DFT results

According to HSE06 + spin-orbit coupling, electrons in RbInTe2 (space group I4/mcm) has a Seebeck coefficient α for a doping density of 1e+18/cm³ at 900 K of -568 μV K⁻¹, a Seebeck coefficient α for a doping density of 1e+19/cm³ at 900 K of -374 μV K⁻¹, a Seebeck coefficient α for a doping density of 1e+20/cm³ at 900 K of -208 μV K⁻¹ and a Seebeck coefficient α for a doping density of 1e+21/cm³ at 900 K of -87 μV K⁻¹.

At the DFT-r2SCAN level, K₂SmMoO₈P (space group #73) shows an avg. on-site spring constant k of K of 34 N/m, an avg. on-site spring constant k of Sm of 249 N/m, an avg. on-site spring constant k of Mo of 978 N/m, an avg. on-site spring constant k of P of 1025 N/m and an avg. on-site spring constant k of O of 290 N/m.

According to DFT-r2SCAN, TcFr₂F₆ (space group #164) has a maximum phonon frequency of 599 1/cm, a highest zone-center longitudinal optical phonon frequency of 599 1/cm, a DOS-weighted average phonon frequency ωav of 224 1/cm, a Debye temperature ΘD based on the mean phonon frequency ⟨ω⟩ of 429 K, a widest phononic band gap of 224 1/cm and a zero-point energy of 41.6 meV/atom.

According to r²SCAN + spin-orbit coupling, ordered In₀.₇₅Al₀.₂₅Sb (space group #121) (remark: The undoped crystal's own electrons and holes change the coefficient by 10 μV/K or more up to 10¹⁸ per cm³ at 600 K and up to 10¹⁹ at 900 K, and the second set's often at heavier doping and lower temperature too. Those values, of which some even have their sign reversed, hang on the gap, and on giving electrons and holes the same relaxation time. r2SCAN usually makes a gap too narrow. HSE06 gives these bands a gap of 0.64 eV) has an intrinsic thermopower at room temperature of -515 μV K⁻¹, an intrinsic thermopower at 600 K of -254 μV K⁻¹ and an intrinsic thermopower at 900 K of -195 μV K⁻¹.